First-principles data

CoCuAl (P2_1/m), neutral antisite copper on the cobalt sublattice, 24-atom cell / AM05 / density of states within about 0.4 eV of the Fermi level: 0.775 states/eV per atom / spin polarisation near the Fermi level: -52.97 % / net spin moment of the cell: 9.096 μB / largest spin moment on one atom: 1.371 μB
Cu2BiSbS2F4 (Amm2) / r2SCAN / mean electron mass: 0.46 m_e
Y2Co3Ge (10-10) surface (P6_3/mmc), 9.0 Å film / HSE12s (remark: doubtful: the cells may be in different spin or electronic states, so their differences needn't come from the stated change) / largest spin moment on one atom: 2.191 μB
HgTe (P3_221), magnesium dopant on a mercury site, 1 in 12 / PBEsol / substitution energy: -1.17 eV
NaOsO3 (Pnma) / PBEsol / density of states within about 0.4 eV of the Fermi level: 0.619 states/eV per atom / shear modulus (Hill average): 90.95 GPa / Young's modulus (Hill average): 227.7 GPa / Poisson's ratio (Hill average): 0.251 / longitudinal speed of sound in a polycrystal: 5.823 km/s / transverse speed of sound in a polycrystal: 3.355 km/s
Ru4Ag2Cu5Ni (Cm) / PET-OMat-S (machine-learned potential) / energy of formation: 0.44 eV/atom
RbHS (010) surface (P2_1/m), 10.1 Å film / r2SCAN+D3(BJ) / ionization energy: 4.86 eV
In4N3As (Pmm2), Ge substituting for In (next to 2 N), 1 in 16 / PBEsol / density of states within about 0.4 eV of the Fermi level: 0.093 states/eV per atom
Nb2W2S7Te (P1), neutral niobium vacancy (4-fold site), 24-atom cell / optB86b-vdW / density of states within about 0.4 eV of the Fermi level: 0.393 states/eV per atom
CoRhAs2 (P21/m), (010) surface, 3.5 Å film / HSEsol (remark: doubtful) / calculated band gap: 0.28 eV
UAl3 (Pm-3m), Si substituting for Al, 1 in 24 / r2SCAN (remark: not the ground state; doubtful) / net spin moment of the cell: 20.78 μB
InGa2B2N5 (P1) / PET-OMat-S (machine-learned potential) / energy of formation: -0.40 eV/atom
La4Cu2O (100) surface (I4/mmm), 12.3 Å film / BLYP / density of states within about 0.2 eV of the Fermi level: 1.048 states/eV per atom
SrIr2In2 (P4/nmm) / PBEsol / density of states within about 0.2 eV of the Fermi level: 0.413 states/eV per atom
La8Ge5As (I-4), neutral lanthanum vacancy (site 2 of 2), 28-atom cell / PBEsol / density of states within about 0.4 eV of the Fermi level: 0.654 states/eV per atom
SbNSe (P21/c) / r2SCAN+D3(BJ) / calculated band gap: 1.08 eV
Sc2MnPt9 (P4/mmm), neutral interstitial oxygen, 24-atom cell / r2SCAN / density of states within about 0.4 eV of the Fermi level: 0.615 states/eV per atom / spin polarisation near the Fermi level: 7.64 % / net spin moment of the cell: 9.376 μB / largest spin moment on one atom: 4.055 μB
Cu12Al3Ge (Im-3m) / PBEsol / energy of formation: -0.15 eV/atom
MgPd8 (100) surface (I4/mmm), 16.5 Å film / r2SCAN / mean distance to the nearest neighbour: 2.729 Å / distance between the film's outermost nuclei: 15.14 Å / shortest distance between two atoms: 2.697 Å
BeCdSn2P4 (I-4) / PBEsol / calculated band gap: 0.80 eV
Cd4O2TeSe (I-4) / r2SCAN / energy of mixing from Cd2OSe and Cd2OTe in the I-42d structure: 6.093 meV/atom
Au5Sn (R32), Ca substituting for Sn, 1 in 4 / PBEsol / density of states within about 0.4 eV of the Fermi level: 0.289 states/eV per atom
CaAg4P2 (001) surface (P4_2/mnm), 6.1 Å film / v2-sregTM / work function: 4.58 eV
Nb2RuPd5 (Pbam), neutral ruthenium vacancy, 32-atom cell / r2SCAN+D3(BJ)-ATM / density of states within about 0.4 eV of the Fermi level: 0.703 states/eV per atom